Computed values

compound & space group & theory & formation energy [eV/atom] \\
\hline
S6Se4Sn3Ti2 & No. 12 & rVV10 & -0.7 \\